Computed values

At the DFT-r2SCAN level, NaLi2Sb in I-4m2 shows a static dielectric constant of 26.9.

At the DFT-r2SCAN level, Rb2W4O13 in P2 shows a static dielectric constant of 14.8.

At the r2SCAN+D4 level, LaAg(IO3)4 in Cc shows a static dielectric constant of 11.8.

At the DFT-r2SCAN level, LuGeF7 in P6_3/m shows a static dielectric constant of 6.8.